At the r2SCAN+rVV10 level, the (110) surface plane of LaNi<sub>4</sub>Bi<sub>12</sub> [Im-3] (no spin) shows a vacuum work function of 4.18 eV.